Computed values

Fd-3m NdPt2(110) on a Fm-3m potassium hexachlorostannate (110) substrate was studied in r2SCAN+rVV10 with HSE06 band edges (remark: this method failed a lab check: a barrier's change between two metals on one substrate; 4f levels left out), where its Schottky barrier height for electrons equals 0.03 eV and its Schottky barrier height for holes equals 3.67 eV.
I4/mmm Gd2BiO2(101) on a P63mc cadmium sulfide (10-10) substrate was studied in r2SCAN+rVV10 with HSE06 band edges (remark: this method failed a lab check: a barrier's change between two metals on one substrate; 4f levels left out), where its Schottky barrier height for electrons equals 0.11 eV and its Schottky barrier height for holes equals 2.08 eV.